First-principles data

crystal  symmetry  theory  electronic permittivity by r2SCAN
PtCo2Na2Te6  No. 162  r2SCAN  15.87
PbCs2Si  No. 88  r2SCAN  7.51
LiMgAlF6  P-31c  r2SCAN  1.98
ZnSiSe3  No. 8  r2SCAN  6.75
MgSnB2O6  No. 148  r2SCAN  3.17
Nb3TeIBr3Cl3  P3m1  r2SCAN  6.28
ZrMgSb2O8  No. 71  r2SCAN  3.97
CaHgTi2O6  P42/nmc  r2SCAN  6.65
NbTlO2Cl2  No. 38  r2SCAN  4.55
PbLi2TeO6  No. 146  r2SCAN  4.76
RbK3Ta4O12  P4/mmm  r2SCAN  4.88
SiTe  No. 36  r2SCAN  10.43
Al3AgTl2Si3O12  No. 173  r2SCAN  2.99
Nb2TaK3B6O18  No. 7  r2SCAN  3.16
Cd2MgGeTe2Se2  No. 156  r2SCAN  11.56
famatinite-type Ga3InN4  -  r2SCAN  6.12